DFT results

Task: estimate the ωB97M-V/SMD//B3LYP-D4 result for aqueous-phase Si–H scission by OH⁻ in the SiH(SiH3)2-H cluster model of Si (no further explicit waters, etchant at 1 mol/L, associative path) (remark: this method missed its lab check; with so few waters the separated reactants lie too high, so the etchant seems too reactive).
Answer: electronic energy of the reactant complex relative to the separated reactants -7.6 kJ/mol, electronic energy of the first transition state relative to the separated reactants (Si-O forms) -5.1 kJ/mol, electronic energy of the intermediate relative to the separated reactants (adduct) -52.6 kJ/mol, electronic energy of the second transition state relative to the separated reactants (Si-H breaks and H transfer) -10.7 kJ/mol and electronic energy of the product complex relative to the separated reactants -86.9 kJ/mol

Task: estimate the hybrid DFT (HSE06) result for the Cl_i defect in h-boron nitride (remark: a lower state may be missing; this method missed its lab check on levels).
Answer: emission width at 300 K (electron capture at charge 0) 0.80 eV

Task: estimate the CCSD(T)//ωB97X-D3(BJ) result for the ligand redistribution PtF6(g) + AlCl3(g) → PtClF5(g) + AlCl2F(g) (remark: not checked against measurements; strong spin-orbit coupling is left out).
Answer: reaction enthalpy at 298 K -108.2 kJ/mol

Task: estimate the r2SCAN+rVV10 result for wurtzite AlN with Er on 4.17% of the cation sites (stress-free, one quasi-random Al46Er2N48 cell, uniform polarization reversal through the layered hexagonal structure) (remark: this method missed its lab check; real films switch at far lower fields).
Answer: intrinsic coercive field from the path's steepest slope (forward) 30.4 MV/cm and intrinsic coercive field from the path's steepest slope (backward) 30.4 MV/cm

Q: What does ωB97X-D3(BJ) give for the gas-phase reaction Hf(CH3O)3Cp + Si(NH2)4 → Hf(CH3O)2(NH2)Cp + Si(NH2)3(OCH3) (second reactant: a molecular model of an amino group; surface modeled: silicon nitride)?
A: The reaction entropy at 298 K and 1 bar is 18.8 J/(mol K) and the zero-point contribution to the reaction enthalpy is -3.0 kJ/mol.

Q: What does hybrid DFT (HSE06) give for an O vacancy with added N near the interface of amorphous Al2O3 on amorphous InGa3Zn2O8 (0.7 Å into the amorphous Al2O3 from interface 1) (remark: one site in one model; its depth differs with its charge)?
A: The net spin moment (charge state +3) is 0.00 μB, the length of the N atom's shortest bond, to O (charge state +3) is 1.219 Å and the intrinsic atomic orbital (IAO) charge of the N atom (charge state +3) is -0.10 e.

Task: estimate the DD-PBE0 result for V_OH defect (one H inside an O vacancy) in a-In-Ga-Zn-O with In:Ga:Zn = 1:1:4 (mean over sites) (remark: a learned potential made the glass; not checked against measurements; in r2SCAN it would probably ionise first at some sites).
Answer: lowest single-hop barrier (charge +1, from H on metal to a hydroxyl) 1.41 eV and lowest single-hop barrier (charge +1, H moves among the metals) 1.84 eV

Task: estimate the r2SCAN-D4//ωB97X-D3(BJ) result for the F⁻ + Hf(NH3)⁺ ion-pair channel of gas-phase HfF(NH3) under electron impact (remark: not checked against measurements).
Answer: thermochemical threshold energy at 0 K 9.17 eV

Task: estimate the ωB97X-D3(BJ) result for gaseous MgHCl (name: chlorohydridomagnesium).
Answer: harmonic wavenumber (mode 1 of 4 in ascending order) 319 cm-1, harmonic wavenumber (mode 2 of 4 in ascending order) 321 cm-1, harmonic wavenumber (mode 3 of 4 in ascending order) 486 cm-1 and harmonic wavenumber (mode 4 of 4 in ascending order) 1692 cm-1

Task: estimate the optB88-vdW//rev-vdW-DF2 result for NH3(ad) + O(ad) → NH2(ad) + OH(ad) on IrSi(011) (Si termination, b < a < c) (remark: the same calculation in rev-vdW-DF2 missed its lab check; a lower minimum lies just before the saddle; the saddle is mainly another motion than the bond's breaking; the top lies below the separated reactants or products).
Answer: activation barrier from the separately adsorbed reactants -0.32 eV

Task: estimate the r2SCAN+rVV10 result for Pt substitutional at the Mo site of freestanding single-layer 2H-MoTe2 (remark: a lower bound, as the guest's own compounds aren't counted; not checked against measurements).
Answer: formation energy when neutral (Mo-rich, with Pt from fcc Pt) 2.02 eV and formation energy when neutral (Te-rich, with Pt from fcc Pt) 1.36 eV

Task: estimate the r2SCAN+rVV10 result for SiCl4* on m-HfO2(001) fluorinated with 7.6 bridging F per nm² (coverage 0.95 per nm², intact) (remark: not checked against measurements; one of several forms of this termination; the surface is metastable, as it has a lower form; at best metastable, as a reacted form is lower in r2SCAN+rVV10).
Answer: adsorption energy (negative if bound) -0.57 eV

Task: estimate the DFT-PBEsol result for polar orthorhombic (Pca21) Hf0.5Zr0.5O2 with Ce on 6.25% of the cation sites ((111) film at -2% biaxial strain, one quasi-random Hf15Zr15Ce2O64 cell, uniform polarization reversal with oxygen crossing the cation planes, through Pbcm) (remark: the same calculation in r2SCAN+rVV10 missed its lab check; real films switch at far lower fields).
Answer: intrinsic coercive field from the path's steepest slope (forward) 16.5 MV/cm and intrinsic coercive field from the path's steepest slope (backward) 16.8 MV/cm

Q: What does DFT-PBEsol give for the V_Si-Se_Si associate in 4H-silicon carbide (space group P63mc) (in the lowest form on its migration path) (remark: a rival form or path lies close; not checked against measurements)?
A: The lowest principal value of the elastic dipole (positive if it expands the crystal) (charge -2, Fermi level at the valence band top) is -9.8 eV, the middle principal value of the elastic dipole (positive if it expands the crystal) (charge -2, Fermi level at the valence band top) is 0.5 eV and the highest principal value of the elastic dipole (positive if it expands the crystal) (charge -2, Fermi level at the valence band top) is 8.7 eV.

Q: What does ωB97X-D3(BJ) give for gaseous SnEt3⁺ (singlet, cation of: triethyltin)?
A: The zero-point energy is 5.329 eV.

Task: estimate the PBE0-D3(BJ)//ωB97X-D3(BJ) result for the reaction CF3OCF=CF2(g) + e⁻ → CF2OCFCF2(g) + F⁻(g) (parent molecule: perfluoro(methyl vinyl ether)) (remark: not checked against measurements).
Answer: thermochemical threshold energy at 0 K 2.07 eV